[transition-state theory on rev-vdW-DF2//r2SCAN+rVV10 (no better than guessing on published processes)] bare (001)-oriented C54 TiSi2 compared to amorphous SiO2 having 4.1 OH sites per square nanometer, initial uptake of HfCl4 after the inhibitor butylphosphonic acid (100 Pa; a layer with a one-molecule gap in each cell wherever it stays), precursor at 10 Pa (remark: this method missed its lab check on sticking probabilities; first steps on ideal surfaces, not a film's selectivity; one patch of a glass that a learned potential made; the limits are for a further step that takes 1 s or no time; the slab has a lower form; this approach missed its lab check on selectivity; uptake on SiO2 may be too high; uptake on TiSi2(001) is rough): lower-bound log₁₀ uptake-rate ratio, TiSi2(001)/SiO2, at 250 °C = -5.0, upper limit of the common logarithm of the ratio of the uptake rate on the (001) surface of TiSi2 to that on SiO2 at 250 °C = 0.0